formula & space group & case & method & remark & electron affinity [eV] \\
\hline
TiMn₂S₄ (010) & C2/m & d_slab = 4.9 Å & HSE06 & doubtful & 5.1 \\
Re₂SSe₃ & P-1 & sheet, 1 ML & r2SCAN+D3(BJ) & - & 4.1 \\
Mg3S2Se & Cc & (010) surface, 6.1 Å film & HISS & - & 2.7 \\
Bi₂Ca₃NaH (100) & Immm & d_slab = 9.2 Å & LDA & - & 2.8 \\
SnCsSbBr₆ (11-20) & P312 & d_slab = 11.2 Å & vdW-DF-cx & - & 4.1 \\
IrSiTe (100) & P2₁/c & d_slab = 5.8 Å & revTPSS & - & 5.0 \\
InBi₃S₆ (010) & P2₁/m & d_slab = 4.0 Å & HSE06 & - & 3.9 \\
V₂CuO₆ (110) & P-1 & d_slab = 9.6 Å & HISS & - & 5.9 \\
Ga₂Cs₂As₂O & - & (110) film, about 8 Å thick, orientation given in the ordered crystal's axes, with rubidium in place of the outermost cesium & HISS & - & 1.6 \\
SnCa₃Se₄ (110) & P4/mmm & d_slab = 14.7 Å & HSE06 & - & 2.9 \\
CaPS₃ & - & neutral S on the P site in a sheet, calculated in a cell of 40 atoms & HISS & doubtful & 4.2 \\
HgAg₂GeS₃Te (010) & Cm & d_slab = 4.0 Å & WC & - & 3.9 \\
ScGa2AlO6 & C2/c & (001) surface, 7.7 Å film & HISS & - & 3.1 \\
CaV3O8 & C2/m & (110) surface, 9.3 Å film & r2SCAN+rVV10 & - & 4.7 \\
WHfO₄ (110) & I4₁md & d_slab = 4.8 Å & HSE06 & - & 3.8 \\
ZrSeHI & R3m & sheet, N = 2 layers & rev-vdW-DF2 & doubtful & 2.9 \\